First-principles data

monoclinic ZrO2 (space group P21/c), complex of the O vacancy and a Nb substitutional on Zr, charge -1, spin 1, on the O site with 4 Zr at a mean 2.21 Å, about C1 symmetry, nucleus: Zr with 7 O at 2.05 to 2.29 Å, 3.43 Å from the atom with the most spin
functional: HSE06
remark: hardly checked against measurements for such a metal; the isotropic part lacks core polarization
axial hyperfine parameter b of ⁹¹Zr (defined by A∥ = a + 2b): 0.23 MHz